Simulation summary

[binary-encounter-Bethe (BEB) theory on Hartree-Fock orbitals with an ωB97M-V threshold] gaseous BMe2(OiPr), name: isopropoxydimethylborane (remark: not checked against measurements): total cross section for ionization by electron impact at 12 eV = 0.204 Å², total cross section for ionization by electron impact at 15 eV = 1.14 Å², total cross section for ionization by electron impact at 20 eV = 4.77 Å², total cross section for ionization by electron impact at 30 eV = 10.4 Å², total cross section for ionization by electron impact at 50 eV = 15.4 Å², total cross section for ionization by electron impact at 70 eV = 16.6 Å²
[binary-encounter-Bethe (BEB) theory on Hartree-Fock orbitals with an ωB97M-V threshold] gaseous Ge(O)H2, name: dihydridooxogermanium (remark: not checked against measurements): total cross section for ionization by electron impact at 12 eV = 0.403 Å², total cross section for ionization by electron impact at 15 eV = 1.10 Å², total cross section for ionization by electron impact at 20 eV = 2.41 Å², total cross section for ionization by electron impact at 30 eV = 4.28 Å², total cross section for ionization by electron impact at 50 eV = 5.71 Å², total cross section for ionization by electron impact at 70 eV = 5.98 Å²
[binary-encounter-Bethe (BEB) theory on Hartree-Fock orbitals with an ωB97M-V threshold] gaseous SiF3(OEt), name: ethoxytrifluorosilane (remark: not checked against measurements): total cross section for ionization by electron impact at 12 eV = 0.0208 Å², total cross section for ionization by electron impact at 15 eV = 0.308 Å², total cross section for ionization by electron impact at 20 eV = 1.64 Å², total cross section for ionization by electron impact at 30 eV = 5.14 Å², total cross section for ionization by electron impact at 50 eV = 8.90 Å², total cross section for ionization by electron impact at 70 eV = 10.3 Å²
[binary-encounter-Bethe (BEB) theory on Hartree-Fock orbitals with an ωB97M-V threshold] gaseous WF6(NHMe2), name: (dimethylamine)hexafluorotungsten (remark: not checked against measurements; Hartree-Fock's electronic state may differ from DFT's): total cross section for ionization by electron impact at 12 eV = 0.0127 Å², total cross section for ionization by electron impact at 15 eV = 0.231 Å², total cross section for ionization by electron impact at 20 eV = 1.77 Å², total cross section for ionization by electron impact at 30 eV = 6.73 Å², total cross section for ionization by electron impact at 50 eV = 12.3 Å², total cross section for ionization by electron impact at 70 eV = 14.5 Å²
[binary-encounter-Bethe (BEB) theory on Hartree-Fock orbitals with an ωB97M-V threshold] gaseous TiCl(OH)3, name: chlorotrihydroxotitanium (remark: not checked against measurements; Hartree-Fock's electronic state may differ from DFT's): total cross section for ionization by electron impact at 12 eV = 0.207 Å², total cross section for ionization by electron impact at 15 eV = 1.07 Å², total cross section for ionization by electron impact at 20 eV = 3.42 Å², total cross section for ionization by electron impact at 30 eV = 7.00 Å², total cross section for ionization by electron impact at 50 eV = 10.2 Å², total cross section for ionization by electron impact at 70 eV = 11.2 Å²
[binary-encounter-Bethe (BEB) theory on Hartree-Fock orbitals with an ωB97M-V threshold] gaseous AsO2H, name: hydridodioxoarsenic (remark: not checked against measurements): total cross section for ionization by electron impact at 12 eV = 0.0120 Å², total cross section for ionization by electron impact at 15 eV = 0.331 Å², total cross section for ionization by electron impact at 20 eV = 1.48 Å², total cross section for ionization by electron impact at 30 eV = 3.40 Å², total cross section for ionization by electron impact at 50 eV = 5.22 Å², total cross section for ionization by electron impact at 70 eV = 5.82 Å²
[binary-encounter-Bethe (BEB) theory on Hartree-Fock orbitals with an ωB97M-V threshold] gaseous AlCl2(OSiMe3), name: dichloro(trimethylsiloxo)aluminium (remark: not checked against measurements): total cross section for ionization by electron impact at 12 eV = 0.376 Å², total cross section for ionization by electron impact at 15 eV = 1.93 Å², total cross section for ionization by electron impact at 20 eV = 6.99 Å², total cross section for ionization by electron impact at 30 eV = 14.1 Å², total cross section for ionization by electron impact at 50 eV = 19.9 Å², total cross section for ionization by electron impact at 70 eV = 21.1 Å²
[binary-encounter-Bethe (BEB) theory on Hartree-Fock orbitals with an ωB97M-V threshold] gaseous OSiMe3, name: trimethylsiloxyl radical (remark: not checked against measurements): total cross section for ionization by electron impact at 12 eV = 0.120 Å², total cross section for ionization by electron impact at 15 eV = 0.815 Å², total cross section for ionization by electron impact at 20 eV = 3.62 Å², total cross section for ionization by electron impact at 30 eV = 7.89 Å², total cross section for ionization by electron impact at 50 eV = 11.6 Å², total cross section for ionization by electron impact at 70 eV = 12.5 Å²
[binary-encounter-Bethe (BEB) theory on Hartree-Fock orbitals with an ωB97M-V threshold] gaseous NiCl2(OH2), name: aquadichloronickel (remark: not checked against measurements; Hartree-Fock's electronic state may differ from DFT's): total cross section for ionization by electron impact at 12 eV = 0.173 Å², total cross section for ionization by electron impact at 15 eV = 1.67 Å², total cross section for ionization by electron impact at 20 eV = 4.10 Å², total cross section for ionization by electron impact at 30 eV = 7.50 Å², total cross section for ionization by electron impact at 50 eV = 10.4 Å², total cross section for ionization by electron impact at 70 eV = 11.2 Å²
[binary-encounter-Bethe (BEB) theory on Hartree-Fock orbitals with an ωB97M-V threshold] gaseous CH2Cl2, name: dichloromethane (remark: not checked against measurements): total cross section for ionization by electron impact at 12 eV = 0.142 Å², total cross section for ionization by electron impact at 15 eV = 1.17 Å², total cross section for ionization by electron impact at 20 eV = 3.17 Å², total cross section for ionization by electron impact at 30 eV = 6.06 Å², total cross section for ionization by electron impact at 50 eV = 8.44 Å², total cross section for ionization by electron impact at 70 eV = 8.90 Å²
[binary-encounter-Bethe (BEB) theory on Hartree-Fock orbitals with an ωB97M-V threshold] gaseous CF2Br2, name: dibromodifluoromethane (remark: not checked against measurements): total cross section for ionization by electron impact at 12 eV = 0.140 Å², total cross section for ionization by electron impact at 15 eV = 1.32 Å², total cross section for ionization by electron impact at 20 eV = 3.45 Å², total cross section for ionization by electron impact at 30 eV = 6.62 Å², total cross section for ionization by electron impact at 50 eV = 9.49 Å², total cross section for ionization by electron impact at 70 eV = 10.2 Å²
[binary-encounter-Bethe (BEB) theory on Hartree-Fock orbitals with an ωB97M-V threshold] gaseous ReF4, name: rhenium tetrafluoride (remark: not checked against measurements; Hartree-Fock's electronic state may differ from DFT's): total cross section for ionization by electron impact at 12 eV = 0.0530 Å², total cross section for ionization by electron impact at 15 eV = 0.232 Å², total cross section for ionization by electron impact at 20 eV = 0.872 Å², total cross section for ionization by electron impact at 30 eV = 3.21 Å², total cross section for ionization by electron impact at 50 eV = 5.81 Å², total cross section for ionization by electron impact at 70 eV = 6.96 Å²
[binary-encounter-Bethe (BEB) theory on Hartree-Fock orbitals with an ωB97M-V threshold] gaseous SnHBr3, name: tribromohydridotin (remark: not checked against measurements): total cross section for ionization by electron impact at 12 eV = 0.273 Å², total cross section for ionization by electron impact at 15 eV = 2.75 Å², total cross section for ionization by electron impact at 20 eV = 6.90 Å², total cross section for ionization by electron impact at 30 eV = 11.8 Å², total cross section for ionization by electron impact at 50 eV = 15.0 Å², total cross section for ionization by electron impact at 70 eV = 15.2 Å²
[binary-encounter-Bethe (BEB) theory on Hartree-Fock orbitals with an ωB97M-V threshold] gaseous PhNO2, name: nitrobenzene (remark: not checked against measurements): total cross section for ionization by electron impact at 12 eV = 0.505 Å², total cross section for ionization by electron impact at 15 eV = 1.59 Å², total cross section for ionization by electron impact at 20 eV = 4.20 Å², total cross section for ionization by electron impact at 30 eV = 8.90 Å², total cross section for ionization by electron impact at 50 eV = 13.5 Å², total cross section for ionization by electron impact at 70 eV = 14.9 Å²
[binary-encounter-Bethe (BEB) theory on Hartree-Fock orbitals with an ωB97M-V threshold] gaseous AlCl3(NCMe), name: (acetonitrile)trichloroaluminium (remark: not checked against measurements): total cross section for ionization by electron impact at 12 eV = 0.238 Å², total cross section for ionization by electron impact at 15 eV = 2.35 Å², total cross section for ionization by electron impact at 20 eV = 6.44 Å², total cross section for ionization by electron impact at 30 eV = 12.1 Å², total cross section for ionization by electron impact at 50 eV = 16.8 Å², total cross section for ionization by electron impact at 70 eV = 17.6 Å²
[binary-encounter-Bethe (BEB) theory on Hartree-Fock orbitals with an ωB97M-V threshold] gaseous Al(iBu)Cl2, name: dichloro(isobutyl)aluminium (remark: not checked against measurements): total cross section for ionization by electron impact at 12 eV = 0.230 Å², total cross section for ionization by electron impact at 15 eV = 1.84 Å², total cross section for ionization by electron impact at 20 eV = 6.36 Å², total cross section for ionization by electron impact at 30 eV = 12.7 Å², total cross section for ionization by electron impact at 50 eV = 17.9 Å², total cross section for ionization by electron impact at 70 eV = 18.9 Å²
[binary-encounter-Bethe (BEB) theory on Hartree-Fock orbitals with an ωB97M-V threshold] gaseous C2F3, name: trifluorovinyl radical (remark: not checked against measurements): total cross section for ionization by electron impact at 12 eV = 0.0757 Å², total cross section for ionization by electron impact at 15 eV = 0.325 Å², total cross section for ionization by electron impact at 20 eV = 0.801 Å², total cross section for ionization by electron impact at 30 eV = 2.39 Å², total cross section for ionization by electron impact at 50 eV = 4.41 Å², total cross section for ionization by electron impact at 70 eV = 5.30 Å²
[binary-encounter-Bethe (BEB) theory on Hartree-Fock orbitals with an ωB97M-V threshold] gaseous WOCl4(AsH3), name: (arsine)tetrachlorooxotungsten (remark: not checked against measurements; Hartree-Fock's electronic state may differ from DFT's): total cross section for ionization by electron impact at 12 eV = 0.256 Å², total cross section for ionization by electron impact at 15 eV = 2.00 Å², total cross section for ionization by electron impact at 20 eV = 7.06 Å², total cross section for ionization by electron impact at 30 eV = 14.1 Å², total cross section for ionization by electron impact at 50 eV = 19.9 Å², total cross section for ionization by electron impact at 70 eV = 21.1 Å²
[binary-encounter-Bethe (BEB) theory on Hartree-Fock orbitals with an ωB97M-V threshold] gaseous n-C4F9, name: nonafluorobutyl radical (remark: not checked against measurements): total cross section for ionization by electron impact at 12 eV = 0.0768 Å², total cross section for ionization by electron impact at 15 eV = 0.198 Å², total cross section for ionization by electron impact at 20 eV = 0.692 Å², total cross section for ionization by electron impact at 30 eV = 4.16 Å², total cross section for ionization by electron impact at 50 eV = 9.15 Å², total cross section for ionization by electron impact at 70 eV = 11.6 Å²
[binary-encounter-Bethe (BEB) theory on Hartree-Fock orbitals with an ωB97M-V threshold] gaseous FeH2, name: iron dihydride (remark: not checked against measurements; Hartree-Fock's electronic state may differ from DFT's): total cross section for ionization by electron impact at 12 eV = 0.325 Å², total cross section for ionization by electron impact at 15 eV = 1.13 Å², total cross section for ionization by electron impact at 20 eV = 2.24 Å², total cross section for ionization by electron impact at 30 eV = 3.57 Å², total cross section for ionization by electron impact at 50 eV = 4.39 Å², total cross section for ionization by electron impact at 70 eV = 4.46 Å²
[binary-encounter-Bethe (BEB) theory on Hartree-Fock orbitals with an ωB97M-V threshold] gaseous ZrF4(SMe2), name: (dimethyl sulfide)tetrafluorozirconium (remark: not checked against measurements; Hartree-Fock's electronic state may differ from DFT's): total cross section for ionization by electron impact at 12 eV = 0.263 Å², total cross section for ionization by electron impact at 15 eV = 0.827 Å², total cross section for ionization by electron impact at 20 eV = 3.05 Å², total cross section for ionization by electron impact at 30 eV = 7.86 Å², total cross section for ionization by electron impact at 50 eV = 12.7 Å², total cross section for ionization by electron impact at 70 eV = 14.5 Å²
[binary-encounter-Bethe (BEB) theory on Hartree-Fock orbitals with an ωB97M-V threshold] gaseous BOI, name: iodooxoboron (remark: not checked against measurements): total cross section for ionization by electron impact at 12 eV = 0.295 Å², total cross section for ionization by electron impact at 15 eV = 1.19 Å², total cross section for ionization by electron impact at 20 eV = 2.99 Å², total cross section for ionization by electron impact at 30 eV = 5.31 Å², total cross section for ionization by electron impact at 50 eV = 7.05 Å², total cross section for ionization by electron impact at 70 eV = 7.33 Å²
[binary-encounter-Bethe (BEB) theory on Hartree-Fock orbitals with an ωB97M-V threshold] gaseous Mg(NCO)2, name: bis(isocyanato)magnesium (remark: not checked against measurements): total cross section for ionization by electron impact at 12 eV = 0.423 Å², total cross section for ionization by electron impact at 15 eV = 1.46 Å², total cross section for ionization by electron impact at 20 eV = 3.30 Å², total cross section for ionization by electron impact at 30 eV = 6.67 Å², total cross section for ionization by electron impact at 50 eV = 9.75 Å², total cross section for ionization by electron impact at 70 eV = 10.7 Å²
[binary-encounter-Bethe (BEB) theory on Hartree-Fock orbitals with an ωB97M-V threshold] gaseous CrOCl3, name: trichlorooxochromium (remark: not checked against measurements; its ionization threshold is unsure; Hartree-Fock's electronic state may differ from DFT's): total cross section for ionization by electron impact at 12 eV = 0.0913 Å², total cross section for ionization by electron impact at 15 eV = 0.985 Å², total cross section for ionization by electron impact at 20 eV = 3.83 Å², total cross section for ionization by electron impact at 30 eV = 7.88 Å², total cross section for ionization by electron impact at 50 eV = 11.5 Å², total cross section for ionization by electron impact at 70 eV = 12.3 Å²
[binary-encounter-Bethe (BEB) theory on Hartree-Fock orbitals with an ωB97M-V threshold] gaseous Al(nPr)Cl2, name: dichloro(propyl)aluminium (remark: not checked against measurements): total cross section for ionization by electron impact at 12 eV = 0.214 Å², total cross section for ionization by electron impact at 15 eV = 1.70 Å², total cross section for ionization by electron impact at 20 eV = 5.70 Å², total cross section for ionization by electron impact at 30 eV = 11.2 Å², total cross section for ionization by electron impact at 50 eV = 15.7 Å², total cross section for ionization by electron impact at 70 eV = 16.5 Å²
[binary-encounter-Bethe (BEB) theory on Hartree-Fock orbitals with an ωB97M-V threshold] gaseous PH3, name: phosphine (remark: not checked against measurements): total cross section for ionization by electron impact at 12 eV = 0.253 Å², total cross section for ionization by electron impact at 15 eV = 0.863 Å², total cross section for ionization by electron impact at 20 eV = 2.17 Å², total cross section for ionization by electron impact at 30 eV = 3.76 Å², total cross section for ionization by electron impact at 50 eV = 4.79 Å², total cross section for ionization by electron impact at 70 eV = 4.82 Å²
[binary-encounter-Bethe (BEB) theory on Hartree-Fock orbitals with an ωB97M-V threshold] gaseous WF5(NHMe), name: pentafluoro(methylamido)tungsten (remark: not checked against measurements; Hartree-Fock's electronic state may differ from DFT's): total cross section for ionization by electron impact at 12 eV = 0.113 Å², total cross section for ionization by electron impact at 15 eV = 0.382 Å², total cross section for ionization by electron impact at 20 eV = 1.47 Å², total cross section for ionization by electron impact at 30 eV = 5.25 Å², total cross section for ionization by electron impact at 50 eV = 9.50 Å², total cross section for ionization by electron impact at 70 eV = 11.3 Å²
[binary-encounter-Bethe (BEB) theory on Hartree-Fock orbitals with an ωB97M-V threshold] gaseous SiF3(OSiMe3), name: trifluoro(trimethylsiloxy)silane (remark: not checked against measurements): total cross section for ionization by electron impact at 12 eV = 0.249 Å², total cross section for ionization by electron impact at 15 eV = 0.946 Å², total cross section for ionization by electron impact at 20 eV = 3.84 Å², total cross section for ionization by electron impact at 30 eV = 9.44 Å², total cross section for ionization by electron impact at 50 eV = 14.8 Å², total cross section for ionization by electron impact at 70 eV = 16.5 Å²
[binary-encounter-Bethe (BEB) theory on Hartree-Fock orbitals with an ωB97M-V threshold] gaseous H3PO4, name: phosphoric acid (remark: not checked against measurements): total cross section for ionization by electron impact at 12 eV = 0.0658 Å², total cross section for ionization by electron impact at 15 eV = 0.466 Å², total cross section for ionization by electron impact at 20 eV = 1.74 Å², total cross section for ionization by electron impact at 30 eV = 4.46 Å², total cross section for ionization by electron impact at 50 eV = 7.30 Å², total cross section for ionization by electron impact at 70 eV = 8.38 Å²
[binary-encounter-Bethe (BEB) theory on Hartree-Fock orbitals with an ωB97M-V threshold] gaseous TiOBr2, name: dibromooxotitanium (remark: not checked against measurements; Hartree-Fock's electronic state may differ from DFT's): total cross section for ionization by electron impact at 12 eV = 0.134 Å², total cross section for ionization by electron impact at 15 eV = 1.75 Å², total cross section for ionization by electron impact at 20 eV = 4.82 Å², total cross section for ionization by electron impact at 30 eV = 8.49 Å², total cross section for ionization by electron impact at 50 eV = 11.2 Å², total cross section for ionization by electron impact at 70 eV = 11.7 Å²
[binary-encounter-Bethe (BEB) theory on Hartree-Fock orbitals with an ωB97M-V threshold] gaseous SiF(OSiH3), name: fluoro(siloxo)silicon (remark: not checked against measurements): total cross section for ionization by electron impact at 12 eV = 0.252 Å², total cross section for ionization by electron impact at 15 eV = 1.01 Å², total cross section for ionization by electron impact at 20 eV = 2.73 Å², total cross section for ionization by electron impact at 30 eV = 5.62 Å², total cross section for ionization by electron impact at 50 eV = 7.99 Å², total cross section for ionization by electron impact at 70 eV = 8.59 Å²
[binary-encounter-Bethe (BEB) theory on Hartree-Fock orbitals with an ωB97M-V threshold] gaseous GaH3, name: gallium trihydride (remark: not checked against measurements): total cross section for ionization by electron impact at 12 eV = 0.175 Å², total cross section for ionization by electron impact at 15 eV = 0.919 Å², total cross section for ionization by electron impact at 20 eV = 2.06 Å², total cross section for ionization by electron impact at 30 eV = 3.44 Å², total cross section for ionization by electron impact at 50 eV = 4.39 Å², total cross section for ionization by electron impact at 70 eV = 4.50 Å²